Calculated properties

compound; symmetry; case; method; remark; result
CaMgPb2P4; I-4; -; r2SCAN; -; calculated band gap 0.8 eV
C7H6ClNO2; P-1; at 4.5 GPa; r2SCAN+D3(BJ); -; hole mass (harmonic mean over directions) 3.721 m_e
CoMnNi₈Pd₂; P-1; -; PET-OMat-S (machine-learned potential); -; volume 12 Å³ per atom
Ga₃Ir₂RuSc₃; P-62m; on the lattice of Sc3RuCo2Ga3; PBEsol; doubtful; density of states within about 0.2 eV of the Fermi level 0.756 states/eV per atom